Simulation summary

a stepped Cu(100) surface with a single Nb adatom at a close-packed step was studied in transition-state theory on RPBE with r2SCAN+rVV10's prefactor (remark: the same calculation in r2SCAN+rVV10 missed its lab check on barriers; the adatom is metastable, as it's lower once it enters or rearranges the surface; functionals disagree on its spin; the prefactor is assumed, and may be tenfold off), where its step-down rate per path via exchange with a step-edge atom at 25 °C equals 3.7e+07 s⁻¹, its step-down rate per path via exchange with a step-edge atom at 100 °C equals 3.6e+08 s⁻¹, its step-down rate per path via exchange with a step-edge atom at 250 °C equals 4.8e+09 s⁻¹ and its step-down rate per path via exchange with a step-edge atom at 400 °C equals 2e+10 s⁻¹.